Computed values

Ge3 Pd1 Te4 (Imm2, #44) was studied in r2SCAN+rVV10, where its states at Fermi level with spin-orbit coupling equals 0.28 per eV per atom. Within r2SCAN, Ag2 Ca8 Ga1 (C2/m, #12) is found to have a bulk modulus of 26 GPa. Within r2SCAN, In6 Mg1 Y5 (Immm, #71) is found to have a field gradient Vzz (Mg) of -1.00 ×10²¹ V/m², a field gradient's asymmetry (Mg) of 0.45, a quadrupole coupling size (Mg) of 4.80 MHz and a highest NQR line (Mg) of 1.39 MHz. Cl6 In1 Rb3 Tl2 (C2/m, #12) was studied in r2SCAN+rVV10, where its distance to the next valence band equals 0.69 eV. Within HSE06, Am1 Mn1 S3 (Pnma, #62) is found to have a computed band gap of 0.00 eV. Within r2SCAN, Cu3 Ga5 Y2 (P$\bar{4}$m2, #115) is found to have a volume of 17.2 Å³/atom. Within r2SCAN, Ga3 Pt4 Si1 Y2 (P$\bar{4}$m2, #115) is found to have a plasma frequency of 3.91 eV, a rms Fermi velocity of 6.10 ×10⁵ m/s, a resistivity times mean free path of 19.8 ×10⁻¹⁶ Ω m², a lowest plasma frequency of 2.07 eV, a highest plasma frequency of 4.57 eV and a resistivity times mean free path along best axis of 14.5 ×10⁻¹⁶ Ω m². Within r2SCAN+U, F19 Mn12 O5 (P1, #1) is found to have a nearest neighbours (Mn–O) of 1.87 Å and a nearest neighbours (Mn–F) of 1.93 Å. Within r2SCAN, Pt8 Ta1 (I4/mmm, #139) is found to have an electrons per atom (filled shells, Ta 5d) of 3.7, a band centre from the Fermi level (filled shells, Ta 5d) of -4.12 eV, an electrons per atom (filled shells, Pt 5d) of 8.9 and a band centre from the Fermi level (filled shells, Pt 5d) of -3.61 eV. SrPtGa (Pnma) was studied in r2SCAN, where its unscreened plasma energy of free electrons equals 3.73 eV, its least unscreened plasma energy over polarisations equals 3.40 eV, its lowest plasmon equals 12.14 eV, its sunlight absorbed by an opaque piece equals 43 %, its daylight through a 10 nm film equals 31 % and its width of hyperbolic range equals 0.00 eV. Ca3 La1 Sb3 (P2$_1$3, #198) was studied in r2SCAN+rVV10, where its distance to the next valence band equals 0.00 eV. La2 Ru2 Y3 (C2/m, #12) was studied in r2SCAN, where its mean interband ε2 from 800 to 2500 nm equals 42. NaCaVO4 (Cmcm) was studied in r2SCAN, where its mean Bader charge (Na) equals 0.89 e, its mean Bader charge (Ca) equals 1.63 e, its mean Bader charge (V) equals 2.21 e and its mean Bader charge (O) equals -1.18 e. Al1 K1 Se2 (C2/c, #15) was studied in r2SCAN+rVV10, where its volume equals 29.0 Å³/atom. Within r2SCAN+U, Mn3Fe2V(PO4)6 (P1) is found to have a gap slope with pressure of -2.0 meV/GPa, a computed gap slope with log volume of 0.26 eV, a log moment slope with log volume of 0.18 and a hydrostatic bulk modulus of 134 GPa. Within r2SCAN, Al1 Au1 Tm1 (Pnma, #62) is found to have a plasma frequency of 3.69 eV, a rms Fermi velocity of 4.61 ×10⁵ m/s, a resistivity times mean free path of 18.2 ×10⁻¹⁶ Ω m², a lowest plasma frequency of 2.78 eV, a highest plasma frequency of 4.74 eV and a resistivity times mean free path along best axis of 10.8 ×10⁻¹⁶ Ω m².